{"formula": "a-InGaZnO (In:Ga:Zn = 3:1:2)", "case": "O atom (bonded to 3 In and 1 Zn; 3.32 Å from the defect) at interstitial H (charge -1; as a hydroxyl; nearest metals In at 2.7 Å, In at 2.8 Å, In at 2.8 Å, Ga at 2.9 Å and Zn at 3.3 Å)", "xc": "DFT-r2SCAN", "remark": "not checked against measurements; a learned potential made the glass; it may ionize in a larger cell; metals trap two of the electrons, and in HSE06 such forms are almost never as stable as charge +1; without the cell's charged background, about 0.2 eV higher per unit of positive charge; with the core hole its sign may differ", "initial-state O 1s binding energy relative to the average for oxygen in the defect-free film [eV]": 0.46, "initial-state chemical shift of the O 1s XPS binding energy from the same atom's defect-free value [eV]": 0.30}
{"formula": "amorphous oxide of In and Ga in the atomic ratio 2:1", "case": "O atom (bonded to 1 In and 2 Ga; 3.35 Å from the defect) at an O vacancy (charge +2; the missing O was bonded to 2 In and 1 Ga; nearest metals Ga at 1.8 Å, In at 2.5 Å, In at 2.6 Å, In at 2.9 Å and In at 3.4 Å)", "xc": "DFT-r2SCAN", "remark": "not checked against measurements; a learned potential made the glass; includes a lasting rearrangement of the glass; without the cell's charged background, about 0.2 eV higher per unit of positive charge; with the core hole its sign may differ", "initial-state O 1s binding energy relative to the average for oxygen in the defect-free film [eV]": 0.55, "initial-state chemical shift of the O 1s XPS binding energy from the same atom's defect-free value [eV]": 0.00}
{"formula": "amorphous oxide of In and Ga in the atomic ratio 1:1", "case": "O atom (bonded to 4 In; 2.99 Å from the defect) at an O vacancy holding one H (charge +1; as H on metal; the missing O was bonded to 3 In and 1 Ga; nearest metals Ga at 1.8 Å, In at 2.3 Å, In at 2.4 Å, Ga at 3.2 Å and In at 3.3 Å)", "xc": "DFT-r2SCAN", "remark": "not checked against measurements; a learned potential made the glass; without the cell's charged background, about 0.2 eV higher per unit of positive charge; with the core hole its sign may differ", "initial-state O 1s binding energy relative to the average for oxygen in the defect-free film [eV]": 0.34, "initial-state chemical shift of the O 1s XPS binding energy from the same atom's defect-free value [eV]": 0.17}
{"formula": "amorphous oxide of Ga and Zn in the atomic ratio 5:1", "case": "O atom (of a hydroxyl; neighbours Ga at 1.96 Å (which has 5 O), Ga at 1.98 Å (5 O); H at 0.969 Å; 0.97 Å from the defect) at interstitial H (charge -1; as a hydroxyl; nearest metals Ga at 2.3 Å, Ga at 2.4 Å, Ga at 2.4 Å, Ga at 2.9 Å and Ga at 3.0 Å)", "xc": "DFT-r2SCAN", "remark": "not checked against measurements; a learned potential made the glass; metals trap two of the electrons, and in HSE06 such forms are almost never as stable as charge +1; without the cell's charged background, about 0.2 eV higher per unit of positive charge; with the core hole its sign may differ", "initial-state O 1s binding energy relative to the average for oxygen in the defect-free film [eV]": -0.05, "initial-state chemical shift of the O 1s XPS binding energy from the same atom's defect-free value [eV]": 0.06}
{"formula": "amorphous InGaZnO4 (cooled at 3 K/ps)", "case": "O atom (bonded to 2 In, 1 Ga and 1 Zn; 2.95 Å from the defect) at an O vacancy holding one H (charge -1; as H on metal; the missing O was bonded to 3 In; nearest metals In at 1.6 Å, In at 2.1 Å, In at 2.2 Å, Ga at 2.9 Å and Ga at 3.5 Å)", "xc": "DFT-r2SCAN", "remark": "not checked against measurements; a learned potential made the glass; metals trap two of the electrons, and in HSE06 such forms are almost never as stable as charge +1; without the cell's charged background, about 0.2 eV higher per unit of positive charge; with the core hole its sign may differ", "initial-state O 1s binding energy relative to the average for oxygen in the defect-free film [eV]": 0.41, "initial-state chemical shift of the O 1s XPS binding energy from the same atom's defect-free value [eV]": 0.23}
{"formula": "amorphous In-Ga-Zn oxide (In:Ga:Zn = 10:1:1)", "case": "O atom (bonded to 4 In; 3.19 Å from the defect) at interstitial H (charge -1; as a hydroxyl; nearest metals In at 2.4 Å, In at 2.5 Å, In at 2.6 Å, In at 2.7 Å and In at 2.9 Å)", "xc": "DFT-r2SCAN", "remark": "not checked against measurements; a learned potential made the glass; the structure isn't a minimum in HSE06; it may ionize in a larger cell; metals trap two of the electrons, and in HSE06 such forms are almost never as stable as charge +1; includes a lasting rearrangement of the glass; without the cell's charged background, about 0.2 eV higher per unit of positive charge; with the core hole its sign may differ", "initial-state O 1s binding energy relative to the average for oxygen in the defect-free film [eV]": 0.01, "initial-state chemical shift of the O 1s XPS binding energy from the same atom's defect-free value [eV]": -0.17}
{"formula": "a-InGaZnO (In:Ga:Zn = 4:2:3)", "case": "O atom (bonded to 2 In and 1 Zn; 3.15 Å from the defect) at an O vacancy holding two H (charge 0; as two H on metals; the missing O was bonded to 4 In; nearest metals In at 2.1 Å, In at 2.2 Å, In at 2.6 Å, In at 2.6 Å and In at 3.3 Å)", "xc": "DFT-r2SCAN", "remark": "not checked against measurements; a learned potential made the glass; with the core hole its sign may differ", "initial-state O 1s binding energy relative to the average for oxygen in the defect-free film [eV]": -0.46, "initial-state chemical shift of the O 1s XPS binding energy from the same atom's defect-free value [eV]": 0.04}
{"formula": "a-InGaZnO (In:Ga:Zn = 2:1:1)", "case": "O atom (bonded to 3 In and 1 Ga; 3.33 Å from the defect) at interstitial H (charge +1; as a hydroxyl; nearest metals In at 2.6 Å, Ga at 2.6 Å, In at 2.7 Å, Ga at 2.8 Å and In at 2.8 Å)", "xc": "DFT-r2SCAN", "remark": "not checked against measurements; a learned potential made the glass; without the cell's charged background, about 0.2 eV higher per unit of positive charge; with the core hole its sign may differ", "initial-state O 1s binding energy relative to the average for oxygen in the defect-free film [eV]": 0.46, "initial-state chemical shift of the O 1s XPS binding energy from the same atom's defect-free value [eV]": 0.06}
{"formula": "a-InGaZnO (In:Ga:Zn = 3:2:1)", "case": "O atom (bonded to 1 In, 1 Ga and 1 Zn; 3.90 Å from the defect) at interstitial H (charge -1; as H on metal; nearest metals In at 1.9 Å, In at 1.9 Å, Zn at 2.7 Å, In at 3.2 Å and In at 3.3 Å)", "xc": "DFT-r2SCAN", "remark": "not checked against measurements; a learned potential made the glass; usually not the lowest form at this charge; without the cell's charged background, about 0.2 eV higher per unit of positive charge; with the core hole its sign may differ", "initial-state O 1s binding energy relative to the average for oxygen in the defect-free film [eV]": 0.12, "initial-state chemical shift of the O 1s XPS binding energy from the same atom's defect-free value [eV]": -0.11}
{"formula": "amorphous oxide of Ga and Zn in the atomic ratio 1:2", "case": "O atom (bonded to 3 Zn; to 4 Zn without the defect; 2.96 Å from the defect) at interstitial H (charge -1; as H on metal; nearest metals Zn at 1.6 Å, Zn at 1.6 Å, Zn at 2.6 Å, Zn at 2.8 Å and Zn at 3.5 Å)", "xc": "DFT-r2SCAN", "remark": "not checked against measurements; a learned potential made the glass; usually not the lowest form at this charge; includes a lasting rearrangement of the glass; without the cell's charged background, about 0.2 eV higher per unit of positive charge; with the core hole its sign may differ", "initial-state O 1s binding energy relative to the average for oxygen in the defect-free film [eV]": -0.57, "initial-state chemical shift of the O 1s XPS binding energy from the same atom's defect-free value [eV]": -0.51}
{"formula": "amorphous oxide of In and Zn in the atomic ratio 1:3", "case": "O atom (bonded to 4 In; 3.81 Å from the defect) at interstitial H (charge -1; as H on metal; nearest metals Zn at 1.6 Å, Zn at 1.9 Å, In at 2.9 Å, Zn at 3.0 Å and Zn at 3.0 Å)", "xc": "DFT-r2SCAN", "remark": "not checked against measurements; a learned potential made the glass; usually not the lowest form at this charge; without the cell's charged background, about 0.2 eV higher per unit of positive charge; with the core hole its sign may differ", "initial-state O 1s binding energy relative to the average for oxygen in the defect-free film [eV]": -0.10, "initial-state chemical shift of the O 1s XPS binding energy from the same atom's defect-free value [eV]": 0.04}
{"formula": "amorphous oxide of Ga and Zn in the atomic ratio 1:1", "case": "O atom (bonded to 1 Ga and 2 Zn; 2.77 Å from the defect) at an O vacancy (charge +2; the missing O was bonded to 2 Ga and 2 Zn; nearest metals Ga at 1.8 Å, Ga at 2.4 Å, Zn at 2.5 Å, Zn at 2.8 Å and Zn at 2.8 Å)", "xc": "DFT-r2SCAN", "remark": "not checked against measurements; a learned potential made the glass; includes a lasting rearrangement of the glass; without the cell's charged background, about 0.2 eV higher per unit of positive charge; with the core hole its sign may differ", "initial-state O 1s binding energy relative to the average for oxygen in the defect-free film [eV]": -0.04, "initial-state chemical shift of the O 1s XPS binding energy from the same atom's defect-free value [eV]": 0.10}
{"formula": "amorphous oxide of Ga and Zn in the atomic ratio 2:1", "case": "O atom (bonded to 2 Ga and 1 Zn; 2.84 Å from the defect) at an O vacancy holding one H (charge +1; as H on metal; the missing O was bonded to 3 Ga; nearest metals Ga at 1.8 Å, Ga at 2.0 Å, Ga at 2.3 Å, Zn at 3.2 Å and Ga at 3.3 Å)", "xc": "DFT-r2SCAN", "remark": "not checked against measurements; a learned potential made the glass; without the cell's charged background, about 0.2 eV higher per unit of positive charge; with the core hole its sign may differ", "initial-state O 1s binding energy relative to the average for oxygen in the defect-free film [eV]": -0.07, "initial-state chemical shift of the O 1s XPS binding energy from the same atom's defect-free value [eV]": 0.00}
{"formula": "a-InGaZnO (In:Ga:Zn = 2:2:1)", "case": "O atom (bonded to 2 In and 1 Ga; to 3 In and 1 Ga without the defect; 2.90 Å from the defect) at interstitial H (charge -1; as a hydroxyl; nearest metals Ga at 2.4 Å, Zn at 2.4 Å, Ga at 2.6 Å, In at 2.8 Å and Zn at 2.9 Å)", "xc": "DFT-r2SCAN", "remark": "not checked against measurements; a learned potential made the glass; it may ionize in a larger cell; metals trap two of the electrons, and in HSE06 such forms are almost never as stable as charge +1; without the cell's charged background, about 0.2 eV higher per unit of positive charge; with the core hole its sign may differ", "initial-state O 1s binding energy relative to the average for oxygen in the defect-free film [eV]": -0.71, "initial-state chemical shift of the O 1s XPS binding energy from the same atom's defect-free value [eV]": -0.72}
{"formula": "a-InGaZnO (In:Ga:Zn = 4:1:1)", "case": "O atom (bonded to 3 In and 1 Zn; 3.86 Å from the defect) at interstitial H (charge -1; as H on metal; nearest metals In at 1.7 Å, In at 2.1 Å, In at 3.1 Å, Ga at 3.2 Å and Ga at 3.4 Å)", "xc": "DFT-r2SCAN", "remark": "not checked against measurements; a learned potential made the glass; usually not the lowest form at this charge; without the cell's charged background, about 0.2 eV higher per unit of positive charge; with the core hole its sign may differ", "initial-state O 1s binding energy relative to the average for oxygen in the defect-free film [eV]": -0.11, "initial-state chemical shift of the O 1s XPS binding energy from the same atom's defect-free value [eV]": -0.15}
{"formula": "a-InGaZnO (In:Ga:Zn = 1:1:4)", "case": "interstitial H (charge +1)", "xc": "DFT-r2SCAN", "remark": "not checked against measurements; a learned potential made the glass; without the cell's charged background, about 0.2 eV higher per unit of positive charge; with the core hole its sign may differ; some sites include a lasting rearrangement of the glass", "initial-state O 1s binding energy shift (averaged over non-hydroxyl O within 4 Å of the defect, relative to the same atoms in the defect-free structure, mean of 15 sites) [eV]": 0.07, "defect-induced change in the average initial-state 1s binding energy of the same non-hydroxyl oxygen atoms within 4 Å of the defect (minimum across 15 sites) [eV]": -0.04, "initial-state O 1s core-electron binding energy shift (ΔCEBE) from the same atoms in the defect-free host, averaged over non-hydroxyl O within 4 Å of the defect, maximum of 15 sites sampled [eV]": 0.16}
{"formula": "amorphous In-Ga-Zn oxide (In:Ga:Zn = 1:1:2)", "case": "O atom (bonded to 1 In, 1 Ga and 1 Zn; 3.11 Å from the defect) at an O vacancy (charge 0; the missing O was bonded to 2 In and 2 Zn; nearest metals Zn at 1.7 Å, In at 2.2 Å, In at 2.6 Å, Zn at 3.0 Å and Ga at 3.1 Å)", "xc": "DFT-r2SCAN", "remark": "not checked against measurements; a learned potential made the glass; with the core hole its sign may differ", "initial-state O 1s binding energy relative to the average for oxygen in the defect-free film [eV]": 0.23, "initial-state chemical shift of the O 1s XPS binding energy from the same atom's defect-free value [eV]": 0.36}
{"formula": "amorphous In-Ga-Zn oxide (In:Ga:Zn = 3:1:1)", "case": "O atom (bonded to 4 In; to 3 In without the defect; 2.61 Å from the defect) at interstitial H (charge -1; as H on metal; nearest metals In at 1.8 Å, Ga at 1.9 Å, In at 2.8 Å, In at 3.0 Å and In at 3.2 Å)", "xc": "DFT-r2SCAN", "remark": "not checked against measurements; a learned potential made the glass; usually not the lowest form at this charge; without the cell's charged background, about 0.2 eV higher per unit of positive charge; with the core hole its sign may differ", "initial-state O 1s binding energy relative to the average for oxygen in the defect-free film [eV]": -0.13, "initial-state chemical shift of the O 1s XPS binding energy from the same atom's defect-free value [eV]": -0.06}
{"formula": "am-In2O3", "case": "O atom (bonded to 3 In; 3.16 Å from the defect) at an O vacancy holding two H (charge +2; as one H on metal and a hydroxyl; the missing O was bonded to 4 In; nearest metals In at 2.0 Å, In at 2.1 Å, In at 2.7 Å, In at 2.8 Å and In at 3.8 Å)", "xc": "DFT-r2SCAN", "remark": "not checked against measurements; a learned potential made the glass; without the cell's charged background, about 0.2 eV higher per unit of positive charge; with the core hole its sign may differ", "initial-state O 1s binding energy relative to the average for oxygen in the defect-free film [eV]": 0.41, "initial-state chemical shift of the O 1s XPS binding energy from the same atom's defect-free value [eV]": 0.34}
{"formula": "amorphous oxide of In and Zn in the atomic ratio 1:5", "case": "O atom (bonded to 1 In and 3 Zn; 3.19 Å from the defect) at an O vacancy (charge +2; the missing O was bonded to 3 In; nearest metals In at 2.1 Å, In at 2.3 Å, In at 2.9 Å, Zn at 2.9 Å and Zn at 3.1 Å)", "xc": "DFT-r2SCAN", "remark": "not checked against measurements; a learned potential made the glass; includes a lasting rearrangement of the glass; without the cell's charged background, about 0.2 eV higher per unit of positive charge; with the core hole its sign may differ", "initial-state O 1s binding energy relative to the average for oxygen in the defect-free film [eV]": 0.15, "initial-state chemical shift of the O 1s XPS binding energy from the same atom's defect-free value [eV]": -0.05}
{"formula": "amorphous In-Ga oxide (In:Ga = 1:5)", "case": "O atom (bonded to 1 In and 2 Ga; 3.97 Å from the defect) at an O vacancy holding one H (charge +1; as H on metal; the missing O was bonded to 3 Ga; nearest metals Ga at 2.0 Å, Ga at 2.2 Å, Ga at 2.7 Å, Ga at 3.0 Å and Ga at 3.3 Å)", "xc": "DFT-r2SCAN", "remark": "not checked against measurements; a learned potential made the glass; includes a lasting rearrangement of the glass; without the cell's charged background, about 0.2 eV higher per unit of positive charge; with the core hole its sign may differ", "initial-state O 1s binding energy relative to the average for oxygen in the defect-free film [eV]": -0.01, "initial-state chemical shift of the O 1s XPS binding energy from the same atom's defect-free value [eV]": 0.05}
{"formula": "amorphous Ga2O3", "case": "O atom (bonded to 4 Ga; 3.18 Å from the defect) at an O vacancy (charge +2; the missing O was bonded to 2 Ga; nearest metals Ga at 2.4 Å, Ga at 2.7 Å, Ga at 3.0 Å, Ga at 3.3 Å and Ga at 3.5 Å)", "xc": "DFT-r2SCAN", "remark": "not checked against measurements; a learned potential made the glass; without the cell's charged background, about 0.2 eV higher per unit of positive charge; with the core hole its sign may differ", "initial-state O 1s binding energy relative to the average for oxygen in the defect-free film [eV]": 0.55, "initial-state chemical shift of the O 1s XPS binding energy from the same atom's defect-free value [eV]": 0.18}
{"formula": "a-InGaZnO (In:Ga:Zn = 5:1:3)", "case": "O atom (bonded to 3 In and 1 Zn; 2.76 Å from the defect) at interstitial H (charge +1; as a hydroxyl; nearest metals Zn at 2.4 Å, In at 2.7 Å, In at 2.9 Å, In at 2.9 Å and In at 2.9 Å)", "xc": "DFT-r2SCAN", "remark": "not checked against measurements; a learned potential made the glass; includes a lasting rearrangement of the glass; without the cell's charged background, about 0.2 eV higher per unit of positive charge; with the core hole its sign may differ", "initial-state O 1s binding energy relative to the average for oxygen in the defect-free film [eV]": -0.45, "initial-state chemical shift of the O 1s XPS binding energy from the same atom's defect-free value [eV]": -0.58}
{"formula": "a-InGaZnO (In:Ga:Zn = 1:3:2)", "case": "O atom (bonded to 2 Ga and 1 Zn; 2.83 Å from the defect) at an O vacancy holding one H (charge -1; as H on metal; the missing O was bonded to 3 Ga; nearest metals Ga at 1.6 Å, Ga at 1.8 Å, Ga at 2.1 Å, Ga at 3.4 Å and Ga at 3.6 Å)", "xc": "DFT-r2SCAN", "remark": "not checked against measurements; a learned potential made the glass; metals trap two of the electrons, and in HSE06 such forms are almost never as stable as charge +1; without the cell's charged background, about 0.2 eV higher per unit of positive charge; with the core hole its sign may differ", "initial-state O 1s binding energy relative to the average for oxygen in the defect-free film [eV]": -0.25, "initial-state chemical shift of the O 1s XPS binding energy from the same atom's defect-free value [eV]": -0.25}
{"formula": "amorphous oxide of In and Ga in the atomic ratio 3:1", "case": "O atom (bonded to 3 In and 1 Ga; 3.07 Å from the defect) at interstitial H (charge +1; as a hydroxyl; nearest metals In at 2.4 Å, Ga at 2.6 Å, In at 2.7 Å, In at 2.9 Å and Ga at 3.2 Å)", "xc": "DFT-r2SCAN", "remark": "not checked against measurements; a learned potential made the glass; without the cell's charged background, about 0.2 eV higher per unit of positive charge; with the core hole its sign may differ", "initial-state O 1s binding energy relative to the average for oxygen in the defect-free film [eV]": 0.86, "initial-state chemical shift of the O 1s XPS binding energy from the same atom's defect-free value [eV]": 0.13}